Simulation summary

## TaB₂ (P6/mmm), aluminum diffusing by the vacancy mechanism, on Ta's site, paired with a vacancy of Ta
RPBE on r2SCAN geometries results
remark: not checked against measurements
vacancy–solute binding energy, positive for attraction: 0.01 eV

## pre-reaction complex of the gas-phase ligand exchange SiCl(CH₃)₃ + BH₃ → SiHCl(CH₃)₂ + BH₂CH₃, singlet
ωB97M-V//ωB97X-D3(BJ) results
remark: not checked against measurements
H − H(separated reactants) at 298 K: -24.6 kJ/mol

## BaSi₂ (P6/mmm), r2SCAN structure
PBEsol + Boltzmann transport with a constant mean free path results
remark: the same calculation in r2SCAN missed its lab check; the lattice has imaginary phonons at 295 K in one or more functionals; so anisotropic that a polycrystal's value can lie far from the mean
normal Hall coefficient at 295 K (low field along a, negative for n-type conduction): -0.332 ×10⁻¹⁰ m³/C
ordinary part of the weak-field Hall coefficient at 295 K for H//c (R_H < 0 if electron-like): -1.07 ×10⁻¹⁰ m³/C
directional mean of the ordinary Hall coefficient for ω_cτ ≪ 1 at 295 K (R_H < 0 for electrons): -0.579 ×10⁻¹⁰ m³/C

## Y-for-Hf substitution at the (110)-plane 180° ferroelectric domain wall in o-phase (Pca2_1) Hf₀.₅Zr₀.₅O₂, with the tetragonal pattern reversed and the polar layers in register, cations ordered in planes that alternate along c, charge -1, defect at (0, 0, 0) of the non-polar parent's cell, one defect per 74 Å² of wall
LDA on r2SCAN+rVV10 geometries results
remark: not checked against measurements; uncorrected for its images' field, which can attract the wall
defect–domain-wall binding energy (positive = attractive): 0.039 eV
absolute value of the defect energy difference between the two domains: 0.001 eV